Calculations on La<sub>2</sub>PtSi<sub>2</sub> in C2/m with DFT (r2SCAN) yield a Si 3p orbital occupancy per atom of 2.9 and a centre of gravity of the occupied Si 3p states with respect to the Fermi energy of -2.63 eV.
Calculations on SnOF2 in Pca21 with r²SCAN+rVV10 yield a F 2p orbital occupancy per atom of 5.6 and an occupied F 2p band center relative to the valence band maximum of -2.21 eV.
With r²SCAN+rVV10, we obtain for La3TiSb5 in P63/mcm a La 5d orbital occupancy per atom of 2.2, a La 4f orbital occupancy per atom of 0.2, a centre of gravity of the occupied La 4f states with respect to the Fermi energy of -1.48 eV, a Ti 3d orbital occupancy per atom of 2.9, a centre of gravity of the occupied Ti 3d states with respect to the Fermi energy of -1.93 eV and a Sb 5s orbital occupancy per atom of 1.6.
Calculations on AuCoLa<sub>6</sub>Ru<sub>2</sub> in R3 with DFT (r2SCAN) yield a La 5d orbital occupancy per atom of 2.1, a centre of gravity of the occupied La 5d states with respect to the Fermi energy of -1.73 eV, a La 4f orbital occupancy per atom of 0.2, a centre of gravity of the occupied La 4f states with respect to the Fermi energy of -1.49 eV, a Co 3d orbital occupancy per atom of 8.0 and a centre of gravity of the occupied Co 3d states with respect to the Fermi energy of -1.49 eV.